Calculated properties

When Al substituting for Ge in La4Ge2As (I-42d) (1 in 8) is calculated with HSE06, the density of states within about 0.4 eV of the Fermi level is 0.600 states/eV per atom.

We ran MVS on Y4SiPTe2 (P2/m, No. 10) and found that its density of states within about 0.4 eV of the Fermi level is 0.264 states/eV per atom.

We ran PBEsol on a sheet of Pd5SnTe2 and found that its density of states within about 0.4 eV of the Fermi level is 0.443 states/eV per atom.

We ran OFR2 on the point defect Y_{Cr} (12-fold site) in Cr (Pm-3n, No. 223) (1/32 substitution) and found that its density of states within about 0.4 eV of the Fermi level is 0.922 states/eV per atom.

We ran r²SCAN+D3(BJ)-ATM on a neutral N vacancy in Ti4AlSiN2 (P-6m2) (32-atom cell) and found that its density of states within about 0.4 eV of the Fermi level is 0.487 states/eV per atom.

When the point defect Zr_{Nb} in Heusler NbCo2Al (Fm-3m, No. 225) (1/8 substitution) is calculated with PBEsol, the density of states within about 0.4 eV of the Fermi level is 0.513 states/eV per atom, the spin polarisation near the Fermi level is 27.98 %, the net spin moment of the cell is 14.98 μB and the largest spin moment on one atom is 0.990 μB.

We ran WC on the neutral point defect Cr_{Ru} in Cr2Ru intermetallic (Fd-3m, No. 227) (periodic cell with 24 atoms) and found that its density of states within about 0.4 eV of the Fermi level is 0.939 states/eV per atom.

When the point defect Cu_{Zn} in ZnSn2 intermetallic (Fm-3m, No. 225) (1/8 substitution) is calculated with r²SCAN+SOC (remark: doubtful), the density of states within about 0.4 eV of the Fermi level is 0.298 states/eV per atom.

When Si substituting for Ga in Ti3Zn2Ga (C2/m) (1 in 6) is calculated with PBEsol, the density of states within about 0.4 eV of the Fermi level is 0.879 states/eV per atom.

We ran TM on the neutral point defect O_{i} in Ca3Ga4Al2 intermetallic (C2/m, No. 12) (periodic cell with 27 atoms) and found that its density of states within about 0.4 eV of the Fermi level is 0.314 states/eV per atom.

When the neutral point defect V_{Sn} in Sr3Au2Sn2 intermetallic (C2/m, No. 12) (periodic cell with 28 atoms) is calculated with r2SCAN, the density of states within about 0.4 eV of the Fermi level is 0.472 states/eV per atom.

When MgY2Cu2 (P4/mbm) is calculated with r²SCAN+D3(BJ)-ATM, the density of states within about 0.4 eV of the Fermi level is 0.819 states/eV per atom.